Simulation summary

ZrIr₂Si₂ (I4/mmm, tetragonal), Mössbauer hyperfine parameters of 193Ir
functional: r2SCAN
nuclear quadrupole splitting of Ir: 0.90 mm/s
electric field gradient V_zz at Ir: 5.80 ×10²¹ V/m²
EFG asymmetry parameter η at the Ir site: 0.00

Bi2Te3-type In2Te3 (R-3m), holes
functional: HSE06 + SOC
Seebeck coefficient α for a doping density of 1e+18/cm³ at 900 K: 8 uV/K
Seebeck coefficient α for a doping density of 1e+19/cm³ at 900 K: 8 uV/K
Seebeck coefficient α for a doping density of 1e+20/cm³ at 900 K: 9 uV/K

2H-BaNiO₃ (P6₃/mmc, hexagonal), substitutional lanthanum impurity at the barium site (La_Ba), at the defect's most favorable μ limit
functional: r2SCAN with HSE06 band edges
remark: further charges may be stable
formation energy in the +1 charge state with the Fermi level at the valence band maximum: -1.34 eV
formation energy in the 0 charge state with the Fermi level at the valence band maximum: 1.06 eV

La₃IrZn₃ (C2/m, monoclinic), Mössbauer hyperfine parameters of 193Ir
functional: r2SCAN
nuclear quadrupole splitting of Ir: -3.92 mm/s
electric field gradient V_zz at Ir: -25.4 ×10²¹ V/m²
EFG asymmetry parameter η at the Ir site: 0.01

LaY₂MgC (P4/mmm, tetragonal)
functional: r2SCAN
formation energy per atom: -0.23 eV atom⁻¹

Fe(N2H5)2(SO4)2 (P-1)
functional: r2SCAN+U+rVV10
√⟨u²⟩ per Cartesian component for Fe at 298 K: 0.098 Å
√⟨u²⟩ per Cartesian component for S at 298 K: 0.093 Å

C₃H₄LiN₇O (P1̄, triclinic), at 300 kelvin
functional: r2SCAN+rVV10
50% thermal conductivity accumulation frequency: 62 cm⁻¹
90% thermal conductivity accumulation frequency: 129 cm⁻¹

ScNbO₄ (Pnc2, orthorhombic), substitutional chlorine impurity at the oxygen site (Cl_O), 4c site (0.19, 0.21, 0.29), most favorable growth conditions for this defect
functional: r2SCAN with HSE06 band edges
remark: further charges may be stable
formation energy in the +1 charge state with the Fermi level at the valence band maximum: -2.04 eV

Ca₅AuGa₂ (I4/mcm, tetragonal), Mössbauer hyperfine parameters of 197Au
functional: r2SCAN
nuclear quadrupole splitting of Au: -0.88 mm/s
electric field gradient V_zz at Au: -8.30 ×10²¹ V/m²
EFG asymmetry parameter η at the Au site: 0.00

CaLaMgTaO₆ (Pc, monoclinic)
functional: GW (G0W0@r2SCAN)
calculated energy band gap: 6.48 eV

Ti₂Te₃ (P2₁/m, monoclinic)
functional: r2SCAN
quadratic spin-wave dispersion coefficient: 270 meV Å²
magnetic exchange stiffness (A_ex): 1.7 pJ/m

RbMnSbCl₆ (P312, trigonal)
functional: r2SCAN + SOC
μ_orb of Mn (spins ∥ c): 0.005 μ_B
m_orb(Mn) for M ∥ a: 0.005 μ_B